First-principles data

DFT-PBEsol gives Al substituting for Sn in Th2Sn3Bi3 (R-3m) (1 in 12) a substitutional energy of 0.44 eV. PET-OMat-S (machine-learned potential) predicts that Mn on the Ga site in a sheet of nickel thiogallate (substitution level 1/8) (remark: not the ground state) has a substitutional energy of 0.22 eV. r²SCAN+D3(BJ)-ATM gives P on the S site (3-fold site) in B2 Mg1 S6 Sr2 (C2/m) (substitution level 1/18) (remark: doubtful: it includes the strain energy of another functional's geometry) a substitutional energy of 2.56 eV. DFT-PBE gives S on the N site (site 2 of 4) in ordered Mo0.5W0.5N (P3m1) (substitution level 1/16) a substitutional energy of 1.99 eV. DFT-PBEsol gives Zr on the Nb site in Nb1 Si6 Ta2 (C222) (substitution level 1/4) (remark: doubtful: it includes the strain energy of another functional's geometry) a substitutional energy of 0.06 eV. DFT (r2SCAN) gives Se on the Cl site in thallous chloride (Cmcm) (substitution level 1/12) a substitutional energy of 2.61 eV. SCAN predicts that Sb on the Bi site in half-Heusler yttrium platinum bismuth (substitution level 1/8) (remark: doubtful: it includes the strain energy of another functional's geometry) has a substitutional energy of -0.58 eV. MACE-MPA-0 (machine-learned potential) gives Ga on the Ge site in As2 Ge2 Te5 (P-3m1) (substitution level 1/8) (remark: doubtful: it includes the strain energy of another functional's geometry) a substitutional energy of -0.18 eV.